First-principles data

Compound  Space group  Theory  Computed smallest direct gap [eV]  Hole mass (harmonic mean over directions) [m_e]
Pb2MgSeTe2  I4/mmm  hybrid DFT (HSE06)  1.540  0.154